Simulation summary

DFT-LDA gives a (100)-oriented surface of CaNi2Si2 (No. 139) (thickness t = 6.0 Å) a surface energy of 1.7 J/m2.
DFT (PBEsol) gives a (001)-oriented surface of SnHf3O8 (No. 71) (thickness t = 6.8 Å) a surface energy of 1.0 J/m2.
PET-OMat-S (machine-learned potential) gives a (110)-oriented surface of Fe2CoPd (No. 123) (thickness t = 5.7 Å) a surface energy of 2.0 J/m2.
DFT (PBEsol) predicts that the (010) surface of NiCu5 (C2/m) (3.8 Å film) has a surface energy of 2.0 J/m2.